{"compound": "MnAl", "space_group": "No. 123", "method": "DFT (LDA)", "volume per atom [A^3/atom]": 12.0}
{"compound": "Hf₂TaCN₂", "space_group": "No. 139", "method": "PET-OMAD-S (machine-learned potential)", "volume per atom [A^3/atom]": 11.3}
{"compound": "HgPbCl₆", "space_group": "No. 148", "method": "optB88-vdW", "stiffness matrix element C33 [GPa]": 44.41, "stiffness matrix element C44 [GPa]": 9.91, "Poisson's ratio (Hill)": 0.352, "polycrystalline longitudinal sound velocity [km s⁻¹]": 2.929, "transverse acoustic velocity v_T in polycrystalline form [km s⁻¹]": 1.399, "θ_D from the mean sound velocity [K]": 156.7}
{"compound": "Ti4IrZn3", "space_group": "P4/mmm", "method": "PET-OMat-S (machine-learned potential)", "lowest optical phonon frequency at Γ (imaginary shown as negative) [cm⁻¹]": 47.43}
{"compound": "In₂AlBN₄", "space_group": "No. 38", "method": "DFT-r2SCAN", "remark": "without LO-TO splitting", "highest optical phonon frequency at Γ [cm⁻¹]": 785}
{"compound": "WRh", "space_group": "No. 129", "method": "PET-OMAD-S (machine-learned potential)", "heat of formation [eV per atom]": -0.05}
{"compound": "Li₅YO₄", "space_group": "No. 12", "method": "r2SCAN+D3(BJ)", "remark": "doubtful: it includes the strain energy of another functional's geometry", "heat of formation [eV per atom]": -2.32}
{"compound": "SrNiGe₂", "space_group": "No. 166", "method": "DFT-PBEsol", "density of states within about 0.2 eV of the Fermi energy [states/eV per atom]": 0.333, "mean Fermi velocity ⟨v_F⟩ [10⁵ m/s]": 6.640, "direction-averaged Drude plasma frequency [eV]": 4.609, "ab-plane unscreened plasma frequency [eV]": 5.076, "c-axis unscreened plasma energy [eV]": 3.494, "direction-averaged resistivity scaling figure of merit (ρ_0λ) [10⁻¹⁶ Ω m²]": 16.42}
{"compound": "ZrPdAgSn", "space_group": "No. 216", "method": "DFT-r2SCAN", "volume per atom [A^3/atom]": 18.7}
{"compound": "Sn5Si3", "space_group": "Cm", "method": "DFT-HSE06", "calculated E_g^dir [eV]": 0.376}
{"compound": "GaAl3P2As2", "space_group": "R3m", "system": "on the lattice of GaAl3P2Sb2", "method": "DFT-PBEsol", "calculated E_g^dir [eV]": 0.768}
{"compound": "CsLiTe", "space_group": "No. 187", "method": "TASK", "m_e* [m0]": 0.39}
{"compound": "MgLa₂Ag", "space_group": "No. 225", "method": "DFT-PBEsol", "remark": "without LO-TO splitting", "highest optical phonon frequency at Γ [cm⁻¹]": 205}
{"compound": "Sr₂CaZn₂P₄", "space_group": "No. 12", "method": "PBEsol+D3(BJ)", "remark": "doubtful: it includes the strain energy of another functional's geometry", "heat of formation [eV per atom]": -0.91}
{"compound": "IrO₂", "space_group": "No. 136", "system": "+2% uniaxial strain along [100]", "method": "PET-OMAD-S (machine-learned potential)", "energy difference ΔE with respect to the unstrained lattice [meV per atom]": 1.073, "σ (uniaxial, tension positive) [GPa]": 1.666}
{"compound": "Ti₂Pt₂GeSi", "space_group": "No. 160", "system": "-2% biaxial strain in the (0001) plane", "method": "DSH+SOC", "calculated band gap [eV]": 1.32}
{"compound": "Mg₃BN₃", "space_group": "No. 123", "system": "-1.5% biaxial strain in the (001) plane", "method": "DFT-PBEsol", "energy difference ΔE with respect to the unstrained lattice [meV per atom]": 4.487, "mean biaxial stress (tension positive) [GPa]": -4.545}
{"compound": "SnGeSeTe", "space_group": "No. 26", "method": "rVV10", "remark": "without LO-TO splitting", "highest optical phonon frequency at Γ [cm⁻¹]": 182}
{"compound": "CdHgC₄N₄SeS₃", "space_group": "No. 1", "method": "r2SCAN+D3(BJ)-ATM", "remark": "doubtful: it includes the strain energy of another functional's geometry", "heat of formation [eV per atom]": 0.12}
{"compound": "ZrTiPt₂Si₂", "space_group": "No. 115", "method": "MS1", "volume per atom [A^3/atom]": 17.8}
{"compound": "BiSb3Se6", "space_group": "Pm", "method": "SCAN+rVV10", "remark": "doubtful: the gap is so narrow that the bands may be crossed or inverted", "calculated E_g^dir [eV]": 0.142}
{"compound": "PdNiIn₂", "space_group": "No. 225", "method": "DFT-PBEsol", "lowest optical phonon frequency at Γ (imaginary shown as negative) [cm⁻¹]": 98.87, "e-ph coupling constant": 0.508, "300 K electron mean free path [nm]": 9.435}
{"compound": "In₃SeS", "space_group": "No. 10", "method": "N12", "volume per atom [A^3/atom]": 25.5}
{"compound": "Sr₂CdO₃", "space_group": "No. 139", "system": "at 16 GPa", "method": "DFT (LDA)", "volume per atom [A^3/atom]": 13.6}
{"compound": "Na₅Ge₂", "space_group": "No. 166", "method": "DFT-PBEsol", "lowest optical phonon frequency at Γ (imaginary shown as negative) [cm⁻¹]": 55.57}
{"compound": "CaLaIrGa", "space_group": "Amm2", "method": "PET-MAD-S 1.6 (machine-learned potential)", "remark": "without LO-TO splitting", "highest optical phonon frequency at Γ [cm⁻¹]": 193}
{"compound": "AgMnInTe₃", "space_group": "No. 1", "system": "-1.5% biaxial strain in the (100) plane", "method": "r2SCANh", "maximum local spin moment [μ_B]": 4.418}
{"compound": "PtAu", "space_group": "Pm-3m", "method": "DFT-HSE06", "density of states within about 0.2 eV of the Fermi energy [states/eV per atom]": 0.561, "mean Fermi velocity ⟨v_F⟩ [10⁵ m/s]": 5.590}
{"compound": "NbPd₂", "space_group": "No. 69", "method": "PBEsol+DMFT", "largest paramagnetic-state d-shell local moment at long times [μ_B]": 0.217, "maximum short-time (τ = 0) d-shell moment [μ_B]": 1.749, "quasiparticle mass enhancement factor m*/m_b": 1.154}
{"compound": "Li₂CaOS", "space_group": "No. 123", "method": "DFT-PBEsol", "volume per atom [A^3/atom]": 14.2}
{"compound": "Ga₄In₂N₄SbP", "space_group": "No. 8", "method": "optB86b-vdW", "remark": "doubtful: it includes the strain energy of another functional's geometry", "heat of formation [eV per atom]": -0.15}
{"compound": "double perovskite Sr₂AlNbO₆", "system": "-1% biaxial strain in the (110) plane", "method": "DFT-PBEsol", "calculated E_g^dir [eV]": 3.025}